Q: What does r2SCAN meta-GGA give for the nitrogen vacancy with added OH near the interface of Si3N4 on silicon(001) (0.1 Å into the Si from interface 1) (remark: one site in one model; the passivant doesn't stay bonded at the defect; not checked against measurements)?
A: The passivation reaction energy (negative = exothermic) with O2 and H2 molecules as reservoirs, EF at mid-gap of Si is -6.40 eV and the defect passivation energy with H2O as the reactant and 1/2 H2 as the byproduct (Fermi energy at the center of the silicon bandgap, negative if exothermic) is -3.92 eV.